{"compound": "oxygen interstitial near the heterointerface of an amorphous ZrO2 film on amorphous Al2O3", "system": "2.7 Å into the amorphous ZrO2 from interface 1, bonded to 1 Al + 1 O at charge +2, bonded to 3 Al at charge -2", "method": "r²SCAN", "remark": "one site in one model; the glass itself may hold the carrier; includes a wider rearrangement of the stack; the defect moves or rebonds away from this site; not converged with the cell's size; its depth differs with its charge; the same calculation in HSE06 missed its lab check", "(0/-2) charge transition level above the a-ZrO2 VBM [eV]": 0.99}